compound; system; theory; remark; result
adsorbate-free Co (0001) facet; "surface Co atom (bonded to 9 Co, and to 2 F of the adsorbate; 0.1 Å above the adsorbate-free surface's top heavy atom) beside reacted ClF3 (split into Cl (on Co) and 3 × F (on Co)), adsorbed at an areal density of 1.19/nm²"; r2SCAN ΔSCF on r2SCAN+rVV10 geometries; "its lab check passed, but had no case like this; other products may be lower; about the mean of a spin-split line"; "Co 2p3/2 relative binding energy (substrate line set to zero) -0.02 eV; initial-state contribution to the Co 2p3/2 core-level shift relative to the substrate peak -0.16 eV; relaxation contribution to the Co 2p3/2 chemical shift with respect to the substrate peak 0.14 eV"
bare CoSi2(111), ending in a Si-Co-Si trilayer; "surface Co atom (bonded to 7 Si, and to C of the adsorbate; 0.6 Å below the adsorbate-free surface's top heavy atom) beside intact adsorbed COS, coverage 0.91 per nm²"; PBEsol ΔSCF on r2SCAN+rVV10 geometries; "its lab check passed, but had no case like this; at best metastable, as a reacted form is lower"; Co 2p3/2 relative binding energy (substrate line set to zero) 0.32 eV